Computed values

Calculations on AgAsS2 in P-1 with DFT (PBEsol) yield a magnetization M of 0.00 μB/atom.

Calculations on orthorhombic Al6Ru in Cmcm with DFT (r2SCAN) yield a magnetization M of 0.00 μB/atom.

Calculations on orthorhombic NbNaO3 in P212121 with HSE06+D3 yield a magnetization M of 0.00 μB/atom.

With DFT (r2SCAN), we obtain for Pr3SbSe3 in R3c (remark: 4f moments left out) a magnetization M of 0.00 μB/atom.

With vdW-DF3-opt2, we obtain for trigonal YGeTe in P-3m1 a magnetization M of 0.00 μB/atom.

With DFT (r2SCAN), we obtain for Ca6Dy4As6S3 in C2/m (remark: 4f moments left out) a magnetization M of 0.00 μB/atom.

With r2SCAN+rVV10, we obtain for rhombohedral LuNaTe2 in R-3m a magnetization M of 0.00 μB/atom.

Calculations on LiTlBa2Mg4W2O8(PO4)4 in R3 with r2SCAN+rVV10 yield a magnetization M of 0.00 μB/atom.

With DFT (r2SCAN), we obtain for gupeiite (Fe3Si) a magnetization M of 1.64 μB/atom. Experimentally, it has a saturation moment per atom of 1.27 μB (D0_3, 6.5 K, bulk, prepared at 800 C).

With DFT (r2SCAN), we obtain for trigonal Ta6Li5Se12 in P31m a magnetization M of 0.00 μB/atom.

Calculations on monoclinic SnHgAg2Te2Se2 in C2 with r2SCAN+rVV10 yield a magnetization M of 0.00 μB/atom.

With DFT (r2SCAN), we obtain for orthorhombic Cu2SiO3 in Cmc21 a magnetization M of 0.00 μB/atom.

Calculations on orthorhombic Bi6Rh2Ni in Pnnm with DFT (r2SCAN) yield a magnetization M of 0.00 μB/atom.

With DFT (r2SCAN), we obtain for hexagonal ZrNi2Si in P63/mmc (remark: the magnetic order is undecided) a magnetization M of 0.06 μB/atom.

With DFT (r2SCAN), we obtain for hexagonal Zr2InS3 in P-6m2 (remark: the magnetic order is undecided) a magnetization M of 0.12 μB/atom.

Calculations on orthorhombic Mo2ZrO8 in Pmn21 with hybrid DFT (HSE06) yield a magnetization M of 0.00 μB/atom.

With DFT (r2SCAN), we obtain for Pb2MgNb2O10 in P42/mnm a magnetization M of 0.00 μB/atom.

With DFT (r2SCAN), we obtain for Hf4TiN5 in I4/m a magnetization M of 0.04 μB/atom.

Calculations on trigonal Nb12CsC8Se8 in P-3m1 with DFT (r2SCAN) yield a magnetization M of 0.00 μB/atom.

Calculations on tetragonal Mg38PbO39 in I4/m with DFT (r2SCAN) yield a magnetization M of 0.00 μB/atom.

With DFT (r2SCAN), we obtain for orthorhombic InAuNb4Ta2 in Pmma a magnetization M of 0.00 μB/atom.

With DFT (r2SCAN), we obtain for Ti3RuO8 in Immm a magnetization M of 0.00 μB/atom.

With r2SCAN+rVV10, we obtain for cubic ordered Cd0.875Zn0.125Te in F-43m a magnetization M of 0.00 μB/atom.

With DFT (r2SCAN), we obtain for α-GeTe a magnetization M of 0.00 μB/atom.